Q: What does DD-RSH-CAM give for Ru on Y's site in cubic Y2O3 (Ia-3) (on the 8a site with 6 O neighbours at a mean 2.28 Å) (remark: the carriers may be the host's own; a charge may not be stable)?
A: The highest stable charge is 4 e.

Task: estimate the HSE06 result for a copper dopant on a boron site in h-boron nitride (P6<sub>3</sub>/mmc) (remark: this method missed its lab check).
Answer: highest stable charge 1 e and lowest stable charge -2 e

Task: estimate the r2SCAN with HSE06 band edges result for a palladium dopant on a silicon site in β-silicon nitride (P6<sub>3</sub>/m) (remark: a charge may not be stable; the carriers may be the host's own).
Answer: highest stable charge 2 e

Q: What does DD-RSH-CAM give for antimony at a substitutional site in diamond-cubic germanium (remark: this method missed its lab check)?
A: The highest stable charge is 1 e and the lowest stable charge is 0.00 e.

Q: What does HSE06 give for the silicon interstitial in gamma-indium monoselenide (R3m) (remark: a lower state may be missing; this method missed its lab check)?
A: The highest stable charge is 2 e and the lowest stable charge is 0.00 e.

Task: estimate the DD-RSH-CAM result for interstitial Mg in 2H-MoS2 (P63/mmc) (remark: a further charge may be stable; a lower state may be missing; this method missed its lab check).
Answer: highest stable charge 2 e and lowest stable charge 0.00 e

Q: What does HSE06 give for the copper interstitial in sapphire (alumina) (remark: a further charge may be stable; a lower state may be missing; the carriers may be the host's own; this method missed its lab check)?
A: The highest stable charge is 3 e.

Task: estimate the DD-RSH-CAM result for Ti on Ge's site in alpha-GeTe (R3m) (remark: a charge may not be stable; this method missed its lab check).
Answer: highest stable charge 1 e and lowest stable charge 0.00 e